DFT results

| formula | space group | case | method | remark | strain energy per atom [meV/atom] | avg. in-plane stress (+ = tension) [GPa] |
|---|---|---|---|---|---|---|
| B2 RuZr | - | (001) in-plane biaxial strain of +2.4% | PET-OMAD-S (machine-learned potential) | - | 22.30 | 8.725 |
| FePtNi3 | I4mm | +2% biaxial strain in the (001) plane | EAM (force field) | doubtful: it relaxed to a cell whose proportions differ from the given one's by over 8% | 0.209 | -0.047 |